Task: estimate the r2SCAN+U result for Ba2NpNbO6 (space group C2/m).
Answer: 4d-projected electron count per Nb site in the occupied bands 2.6, mean energy of the filled niobium 4d states measured from the valence band edge -6.00 eV, 2p-projected electron count per O site in the occupied bands 4.9 and mean energy of the filled oxygen 2p states measured from the valence band edge -4.58 eV

Task: estimate the r2SCAN+rVV10 result for orthorhombic La4SnSe2S (space group Imma).
Answer: 5d-projected electron count per La site in the occupied bands 2.0, 4f-projected electron count per La site in the occupied bands 0.2, band center ε_4f − E_F of occupied La states -2.09 eV, 5s-projected electron count per Sn site in the occupied bands 1.3, band center ε_5s − E_F of occupied Sn states -6.98 eV and 5p-projected electron count per Sn site in the occupied bands 2.9

Q: What does r2SCAN+rVV10 give for monoclinic YGaF6 (space group C2/m)?
A: The 4d-projected electron count per Y site in the occupied bands is 0.9, the mean energy of the filled yttrium 4d states measured from the valence band edge is -2.30 eV, the 4s-projected electron count per Ga site in the occupied bands is 0.4, the mean energy of the filled gallium 4s states measured from the valence band edge is -4.98 eV, the 4p-projected electron count per Ga site in the occupied bands is 0.5 and the mean energy of the filled gallium 4p states measured from the valence band edge is -3.08 eV.

Task: estimate the r²SCAN result for rhombohedral BaGaF6 (space group R-3m).
Answer: 2p-projected electron count per F site in the occupied bands 5.6 and band center ε_2p − E_F of occupied F states -1.41 eV

Q: What does r²SCAN give for tetragonal Ca2Rh4AgSb3 (space group P-4m2)?
A: The 4d-projected electron count per Rh site in the occupied bands is 8.6, the band center ε_4d − E_F of occupied Rh states is -2.46 eV, the 4d-projected electron count per Ag site in the occupied bands is 9.8, the band center ε_4d − E_F of occupied Ag states is -4.95 eV, the 5s-projected electron count per Sb site in the occupied bands is 1.6 and the band center ε_5s − E_F of occupied Sb states is -10.29 eV.

Task: estimate the r2SCAN+U result for orthorhombic Cr2ZrTaO8 (space group Cmmm).
Answer: 2p-projected electron count per O site in the occupied bands 4.9 and band center ε_2p − E_F of occupied O states -3.42 eV

Q: What does r²SCAN give for monoclinic Ti2RhIrAs2 (space group Pm)?
A: The 4s-projected electron count per As site in the occupied bands is 1.6, the mean energy of the filled arsenic 4s states measured from the valence band edge is -11.78 eV, the 4p-projected electron count per As site in the occupied bands is 3.8 and the mean energy of the filled arsenic 4p states measured from the valence band edge is -3.91 eV.

Task: estimate the r2SCAN+rVV10 result for monoclinic PdZr2Se6 (space group C2/m).
Answer: 4d-projected electron count per Pd site in the occupied bands 8.9, band center ε_4d − E_F of occupied Pd states -2.85 eV, 4d-projected electron count per Zr site in the occupied bands 2.8, 4p-projected electron count per Se site in the occupied bands 4.3 and band center ε_4p − E_F of occupied Se states -2.54 eV

Task: estimate the r²SCAN result for Hf5Sn3Ge (space group P63/mcm).
Answer: 4s-projected electron count per Ge site in the occupied bands 1.3, band center ε_4s − E_F of occupied Ge states -9.30 eV, 4p-projected electron count per Ge site in the occupied bands 2.9 and band center ε_4p − E_F of occupied Ge states -3.35 eV

Q: What does r²SCAN give for TaCuGa (space group I4/mmm)?
A: The 5d-projected electron count per Ta site in the occupied bands is 4.1, the band center ε_5d − E_F of occupied Ta states is -2.16 eV, the 3d-projected electron count per Cu site in the occupied bands is 9.7, the band center ε_3d − E_F of occupied Cu states is -3.37 eV, the 4s-projected electron count per Ga site in the occupied bands is 1.1 and the band center ε_4s − E_F of occupied Ga states is -7.42 eV.

Task: estimate the r²SCAN result for monoclinic Sc8RhGa2 (space group C2/m).
Answer: 3d-projected electron count per Sc site in the occupied bands 1.8, band center ε_3d − E_F of occupied Sc states -1.40 eV, 4d-projected electron count per Rh site in the occupied bands 8.4, band center ε_4d − E_F of occupied Rh states -3.07 eV, 4s-projected electron count per Ga site in the occupied bands 1.3 and band center ε_4s − E_F of occupied Ga states -6.63 eV

Task: estimate the r2SCAN+rVV10 result for tetragonal Y5IrTe4 (space group I4/mmm).
Answer: 4d-projected electron count per Y site in the occupied bands 2.1, band center ε_4d − E_F of occupied Y states -3.01 eV, 5d-projected electron count per Ir site in the occupied bands 8.1, band center ε_5d − E_F of occupied Ir states -2.71 eV, 5s-projected electron count per Te site in the occupied bands 1.6 and band center ε_5s − E_F of occupied Te states -12.45 eV

Task: estimate the r²SCAN result for orthorhombic LaYCu2 (space group Amm2).
Answer: 3d-projected electron count per Cu site in the occupied bands 9.7 and band center ε_3d − E_F of occupied Cu states -3.34 eV

Task: estimate the r²SCAN result for BaIrAsF (space group P4/nmm).
Answer: 5p-projected electron count per Ba site in the occupied bands 5.9, band center ε_5p − E_F of occupied Ba states -13.98 eV, 5d-projected electron count per Ir site in the occupied bands 7.9, band center ε_5d − E_F of occupied Ir states -3.67 eV, 4s-projected electron count per As site in the occupied bands 1.7 and band center ε_4s − E_F of occupied As states -12.35 eV

Q: What does r²SCAN give for PtAg2Au (space group C2/m)?
A: The 5d-projected electron count per Pt site in the occupied bands is 9.2, the band center ε_5d − E_F of occupied Pt states is -2.51 eV, the 4d-projected electron count per Ag site in the occupied bands is 9.9, the band center ε_4d − E_F of occupied Ag states is -4.66 eV, the 5d-projected electron count per Au site in the occupied bands is 9.7 and the band center ε_5d − E_F of occupied Au states is -4.41 eV.

Task: estimate the r²SCAN result for orthorhombic RbLiAmO3 (space group Cmcm).
Answer: 2p-projected electron count per O site in the occupied bands 4.9 and band center ε_2p − E_F of occupied O states -3.38 eV

Q: What does r2SCAN+rVV10 give for YPSe3S (space group P-1)?
A: The 4d-projected electron count per Y site in the occupied bands is 1.7, the 3p-projected electron count per P site in the occupied bands is 2.9, the 4p-projected electron count per Se site in the occupied bands is 4.4, the mean energy of the filled selenium 4p states measured from the valence band edge is -2.21 eV, the 3p-projected electron count per S site in the occupied bands is 4.5 and the mean energy of the filled sulfur 3p states measured from the valence band edge is -2.92 eV.

Q: What does r²SCAN give for tetragonal Ru4AuAl5 (space group P4/mmm)?
A: The 4d-projected electron count per Ru site in the occupied bands is 7.6, the band center ε_4d − E_F of occupied Ru states is -2.20 eV, the 5d-projected electron count per Au site in the occupied bands is 9.6, the band center ε_5d − E_F of occupied Au states is -5.94 eV, the 3p-projected electron count per Al site in the occupied bands is 2.0 and the band center ε_3p − E_F of occupied Al states is -4.03 eV.

Task: estimate the r2SCAN+rVV10 result for β-gold monoselenide (space group C2/m).
Answer: 5d-projected electron count per Au site in the occupied bands 9.4, band center ε_5d − E_F of occupied Au states -3.86 eV, 4p-projected electron count per Se site in the occupied bands 4.4 and band center ε_4p − E_F of occupied Se states -3.43 eV

Task: estimate the r2SCAN+rVV10 result for triclinic C17H11NO (space group P-1).
Answer: 2p-projected electron count per N site in the occupied bands 3.5 and mean energy of the filled nitrogen 2p states measured from the valence band edge -3.96 eV

Task: estimate the r²SCAN result for Mn3Ir (space group Cmcm).
Answer: 3d-projected electron count per Mn site in the occupied bands 5.6, band center ε_3d − E_F of occupied Mn states -3.23 eV, 5d-projected electron count per Ir site in the occupied bands 8.3 and band center ε_5d − E_F of occupied Ir states -3.01 eV

Task: estimate the r²SCAN result for HfZr2CoCu2Al3 (space group Amm2).
Answer: 3d-projected electron count per Cu site in the occupied bands 9.6, band center ε_3d − E_F of occupied Cu states -3.55 eV, 3p-projected electron count per Al site in the occupied bands 2.5 and band center ε_3p − E_F of occupied Al states -2.90 eV

Q: What does r²SCAN give for tetragonal UPb (space group I4_1/amd)?
A: The 6d-projected electron count per U site in the occupied bands is 2.5, the band center ε_6d − E_F of occupied U states is -2.11 eV, the 5f-projected electron count per U site in the occupied bands is 3.0, the band center ε_5f − E_F of occupied U states is -0.66 eV, the 6s-projected electron count per Pb site in the occupied bands is 1.4 and the band center ε_6s − E_F of occupied Pb states is -8.59 eV.

Q: What does r2SCAN+rVV10 give for monoclinic C2H9Cl2N5 (space group P2_1/c)?
A: The 2p-projected electron count per C site in the occupied bands is 1.7, the mean energy of the filled carbon 2p states measured from the valence band edge is -6.62 eV, the 1s-projected electron count per H site in the occupied bands is 0.5, the mean energy of the filled hydrogen 1s states measured from the valence band edge is -7.46 eV, the 2p-projected electron count per N site in the occupied bands is 3.9 and the mean energy of the filled nitrogen 2p states measured from the valence band edge is -5.36 eV.